First-principles data

compound; symmetry; functional; remark; energy of mixing from HfO2 and TiO2 in the P42/nmc structure [meV/atom]
tetragonal HfTi3O8; I-42m; SCAN; doubtful: it includes the strain energy of another functional's geometry; -10.24